Mn substituting for Al at the Σ3 (111)[1-10] symmetric tilt grain boundary in CsCl-type RuAl, 1.62 solute atoms per nm² | RPBE (remark: not checked against measurements; the solute's site lies off the boundary plane) | segregation energy from the same sort of site in bulk RuAl (negative if bound) (most stable site): 0.04 eV